Computed values

compound & system & functional & remark & result \\
\hline
amorphous MoO3 with 4.1 × 10¹⁴ OH/cm² (model of Mo native oxide) & bis(ethylcyclopentadienyl)ruthenium adsorbed on a full inhibitor layer of aniline (bound by aniline + OH* → C6H6N* + H2O; 2.7 per nm²), less one molecule per cell,, 1.46 nm² cell & rev-vdW-DF2//r2SCAN+rVV10 & not checked against measurements; one patch of a glass that a learned potential made & molecular adsorption energy (negative if bound) -0.84 eV \\
bare TiN(100) & reaction NiCp2 → C10H9Ni* + H* (by C-H scission, with the H going to the surface's N; NiCp2 = bis(cyclopentadienyl)nickel), 1.16 nm² cell & r2SCAN+rVV10 & - & Bader charge of the reacting Ti atom at the transition state 1.88 e; Bader charge of the reacting N atom at the transition state -1.72 e; Bader charge of the reacting C atom at the transition state -0.52 e; Bader charge of the reacting H atom at the transition state 0.29 e \\
clean Cu(111) & reaction [C4H9S]* + Si(NCO)4 → NCO* + [C4H9S]Si(NCO)3 at a full inhibitor layer of butanethiol (bound by BuSH → C4H9S* + ½ H2; 6.1 per nm²), 1.48 nm² cell & r2SCAN+rVV10 & not checked against measurements; a surface atom is drawn up, over an unknown barrier; an inhibitor lifts off the surface, over an unknown barrier; from a constrained structure, not a true saddle & transition-state energy (relative to the separated reactants) 4.03 eV; activation barrier (from the adsorbed state) 4.44 eV \\
bare amorphous HfO2 substrate & reaction Ru(tmm)(CO)3 → Ru(tmm)(CO)2* + CO (Ru(tmm)(CO)3 = tricarbonyl(trimethylenemethane)ruthenium), 1.19 nm² cell, gas at 10 Pa & transition-state theory on ωB97M-V//r2SCAN+rVV10 & not checked against measurements; one patch of a glass that a learned potential made & Arrhenius activation energy of desorption of the gaseous product (250 °C) 0.30 eV; log10 of the rate constant of desorption of the gaseous product in s⁻¹ (250 °C) 12.1 \\
amorphous InGaZnO4 with 6.9 OH/nm² & tricarbonyl(2,3-dimethylbutadiene)ruthenium adsorbed, 1.16 nm² cell, gas at 10 Pa & transition-state theory on r2SCAN+rVV10 & not checked against measurements; one patch of a glass that a learned potential made; the slab has a lower form & log10 of the equilibrium fractional coverage by the intact molecule, ignoring reactions (250 °C) -6.0 \\
clean Rh(111) & inhibitor layer of aniline (bound by aniline → C6H6N* + ½ H2), 0.99 nm² cell & optB88-vdW//r2SCAN+rVV10 & r2SCAN+rVV10 missed its lab check on layers' densities and losses; its electronic state is in doubt & reaction energy per added molecule (from 0 to 1 per nm²) -1.89 eV \\
OCH3-terminated α-cristobalite SiO2(101) (4.9 OCH3/nm²) & reaction MoOCl4 → MoOCl4* (with its Mo=O added across a bond of the surface's Si, which opens), 1.63 nm² cell & r2SCAN+rVV10 & - & Bader charge of the reacting Si atom at the transition state 3.31 e; Bader charge of the reacting Mo atom at the transition state 2.49 e \\
W native oxide, modeled as a-WO3 with 4.1 OH/nm² & reaction MoCl5 → MoCl4* + Cl* at a full inhibitor layer of butylphosphonic acid (bound by BuPO3H2 + OH* → PC4H10O3* + H2O; 1.4 per nm²), 1.46 nm² cell, gas at 10 Pa & transition-state theory on HSE06-D3(BJ)//r2SCAN+rVV10 & not checked against measurements; from a constrained structure, not a true saddle; one patch of a glass that a learned potential made; the top may be a constrained point on the way into the layer; with estimated vibrations & log10 of the rate constant of the reaction from the adsorbed state in s⁻¹ (400 °C) 7.0 \\
bare W(110) & reaction MoCl5 → MoCl4* + Cl* at a full inhibitor layer of octylphosphonic acid (bound by OctPO3H2 → PC8H18O3* + ½ H2; 5.4 per nm²), less one molecule per cell,, 1.48 nm² cell, gas at 10 Pa & transition-state theory on r2SCAN+rVV10 & not checked against measurements; an inhibitor lifts off the surface, over an unknown barrier; from a constrained structure, not a true saddle; includes a rearrangement of the surface; other bonds change too; the inhibitors move aside, over an unknown barrier; the reference layer relaxed to a lower form; the top may be a constrained point on the way into the layer; the top may be too high; with estimated vibrations & log10 of the reverse rate constant in s⁻¹ (400 °C) -3.5; log10 of the reaction probability per collision (400 °C) 0.0 \\
bare amorphous Al2O3 & reaction HfCl4 → HfCl3* + Cl* at a full inhibitor layer of aniline (bound by aniline → C6H6N* + H*; 2.7 per nm²), 1.11 nm² cell & r2SCAN+rVV10 & not checked against measurements; one patch of a glass that a learned potential made; other bonds change too & reaction energy (from the separated reactants to the adsorbed products) -0.31 eV \\
2×1-reconstructed Si(100) with both atoms of each dimer terminated by one Cl apiece & reaction Hf(MeCp)2Me(OMe) → HfC13H17O(Cl)* + CH3* (in which the surface's Si-Cl bond parts, with what it took from the surface in brackets; Hf(MeCp)2Me(OMe) = methoxo(methyl)bis(methylcyclopentadienyl)hafnium), 1.18 nm² cell, gas at 10 Pa & transition-state theory on rev-vdW-DF2//r2SCAN+rVV10 & this method missed its lab check on sticking probabilities; a product has no bond to the surface, and might desorb; with estimated vibrations & log10 of the net rate per site in s⁻¹, ignoring competing reactions (150 °C) -17.1; log10 of the net rate per site in s⁻¹, ignoring competing reactions (250 °C) -14.4; log10 of the net rate per site in s⁻¹, ignoring competing reactions (350 °C) -12.5; log10 of the net rate per site in s⁻¹, ignoring competing reactions (450 °C) -11.1 \\
Ru(0001), with a full layer of H in fcc hollows & tetrakis(dimethylamido)hafnium adsorbed, 1.01 nm² cell, gas at 10 Pa & transition-state theory on rev-vdW-DF2//r2SCAN+rVV10 & not checked against measurements; another reaction may be faster & log10 of the equilibrium fractional coverage by the intact molecule, ignoring reactions (250 °C) -8.2 \\
bare Co(0001) & reaction C5H14NSi* → CH3* + C4H11NSi* at a full inhibitor layer of (dimethylamino)trimethylsilane (bound by SiMe3(NMe2) → SiC5H14N* + ½ H2; 2.0 per nm²), 1.47 nm² cell & rev-vdW-DF2//r2SCAN+rVV10 & r2SCAN+rVV10 missed its lab check on layers' densities and losses & activation barrier 0.93 eV \\
β-Si3N4(0001) with 6.0 OH and 6.0 NH per nm², carrying the product of O-H* + Ru(cymene)(chd) → O-Ru(cymene)(chd·H)* & H2 adsorbed, 1.50 nm² cell & ωB97M-V//r2SCAN+rVV10 & not checked against measurements; the slab has a lower form & molecular adsorption energy (negative if bound) -0.11 eV \\
clean Mo(110) & MoF6 adsorbed on a full inhibitor layer of butanethiol (bound by BuSH → C4H9S* + ½ H2; 5.9 per nm²), less one molecule per cell,, 1.54 nm² cell & optB88-vdW//r2SCAN+rVV10 & not checked against measurements & molecular adsorption energy (negative if bound) -2.07 eV \\
bare cubic-phase TaN(100) with a distortion & reaction HfCp(NMe2)3 → Hf(C5H5)(NMe2)2* + NMe2* (HfCp(NMe2)3 = (cyclopentadienyl)tris(dimethylamido)hafnium), 1.54 nm² cell & RPBE//r2SCAN+rVV10 & not checked against measurements; a structure isn't fully relaxed; its electronic state is in doubt; the ideal slab's distortion is peculiar to this cell & reaction energy (from the separated reactants to the adsorbed products) -0.37 eV \\
Ru(0001) surface covered by disordered RuO2 with 3.8 OH/nm² (Ru native-oxide model) & reaction [C4H11O3P]* + Ru(tmm)(CO)3 → [C4H11O3P]Ru(tmm)(CO)2* + CO (Ru(tmm)(CO)3 = tricarbonyl(trimethylenemethane)ruthenium) at a full inhibitor layer of butylphosphonic acid (bound by BuPO3H2 + OH* → PC4H10O3* + H2O; 3.8 per nm²), 1.57 nm² cell, gas at 10 Pa & transition-state theory on rev-vdW-DF2//r2SCAN+rVV10 & not checked against measurements; its electronic state is in doubt; one patch of a glass that a learned potential made; with estimated vibrations & log10 of the net rate per site in s⁻¹, ignoring competing reactions (150 °C) -19.3; log10 of the net rate per site in s⁻¹, ignoring competing reactions (250 °C) -15.8; log10 of the net rate per site in s⁻¹, ignoring competing reactions (350 °C) -13.4 \\
wurtzite-structure (B4) CoO(0001) with 5.7 bridging OH per nm², standing in for the native oxide of cobalt & reaction Mo(C6H6)2 → Mo(C6H6)* + C6H6, 1.40 nm² cell & rev-vdW-DF2//r2SCAN+rVV10 & r2SCAN+rVV10 missed its lab check on barriers; a lower path may exist; a structure isn't fully relaxed; this method nearly closes the oxide's gap & transition-state energy (relative to the separated reactants) 0.19 eV \\
bare Ir(111) & reaction Hf(NMe2)4 → C8H23HfN4* + H* (by C-H scission; Hf(NMe2)4 = tetrakis(dimethylamido)hafnium) at a full inhibitor layer of aniline (bound by aniline → aniline*; 1.3 per nm²), 1.59 nm² cell, gas at 10 Pa & transition-state theory on rev-vdW-DF2//r2SCAN+rVV10 & not checked against measurements; an unconfirmed saddle; with estimated vibrations & Arrhenius activation energy of the reaction from the adsorbed state (250 °C) 0.59 eV; log10 of the rate constant of the reaction from the adsorbed state in s⁻¹ (250 °C) 2.0; log10 of the reverse rate constant in s⁻¹ (250 °C) 5.1; log10 of the reaction probability per collision (250 °C) -7.8 \\
bare C54-TiSi2(001) & MoCl5 adsorbed on a full inhibitor layer of 3-hexyne (bound by hexyne → C6H9* + H*; 2.6 per nm²), less one molecule per cell,, 1.57 nm² cell & transition-state theory on rev-vdW-DF2//r2SCAN+rVV10 & not checked against measurements; the slab has a lower form; with estimated vibrations & Arrhenius activation energy of molecular desorption (400 °C) 5.70 eV; log10 of the rate constant of molecular desorption in s⁻¹ (250 °C) -35.5; log10 of the rate constant of molecular desorption in s⁻¹ (400 °C) -23.3; log10 of the rate constant of molecular desorption in s⁻¹ (550 °C) -15.5 \\
Si-OH/Ge-H-terminated Si0.5Ge0.5(100), every dimer having OH on its Si and H on its Ge, on alternate sides of the row & reaction Ge-H* + MoCl5 → Ge-MoCl4* + HCl at a full inhibitor layer of (dimethylamino)trimethylsilane (bound by SiMe3(NMe2) + H* → SiC3H9* + C2H7N; 3.3 per nm²), less one molecule per cell,, 1.22 nm² cell & HSE06-D3(BJ)//r2SCAN+rVV10 & not checked against measurements; an electron may have moved between the precursor and the surface; from a constrained structure, not a true saddle; one random arrangement of the alloy & transition-state energy (relative to the separated reactants) 0.47 eV; shift of the transition-state energy by the inhibitor (inhibited less uninhibited surface, each at its best site) 1.46 eV \\
4H-SiC(0001), with one OH on each top Si atom & reaction Ru(PhEt)(Et-chd) → Ru(PhEt)* + Et-chd (with further changes of bonds; Ru(PhEt)(Et-chd) = (1-ethyl-1,4-cyclohexadiene)(ethylbenzene)ruthenium), 0.98 nm² cell, gas at 10 Pa & transition-state theory on r2SCAN+rVV10 & this method missed its lab check on sticking probabilities; a lower path may exist; crowded by its periodic images; from a constrained structure, not a true saddle; on the hexagonally stacked one of this polytype's two terraces; other bonds change too; with estimated vibrations & log10 of the net rate per site in s⁻¹, ignoring competing reactions (150 °C) -23.8; log10 of the net rate per site in s⁻¹, ignoring competing reactions (250 °C) -19.6; log10 of the net rate per site in s⁻¹, ignoring competing reactions (350 °C) -16.6; log10 of the net rate per site in s⁻¹, ignoring competing reactions (450 °C) -14.5 \\
hydroxylated m-ZrO2(-111), bridging OH coverage 4.5 nm⁻² & reaction Mo(cht)(CO)3 → Mo(cht)(CO)2* + CO (Mo(cht)(CO)3 = tricarbonyl(cycloheptatriene)molybdenum), 1.33 nm² cell & r2SCAN+rVV10 & this method missed its lab check on barriers; a lower, reacted state exists; includes a rearrangement of the surface; the saddle may be that of another motion & activation barrier (from the adsorbed state) 1.96 eV \\
Ge(100)-(2×1), with one H on each dimer atom & tricarbonyl(trimethylenemethane)ruthenium adsorbed, 1.28 nm² cell & r2SCAN+rVV10 & not checked against measurements & molecular adsorption energy (negative if bound) -0.44 eV \\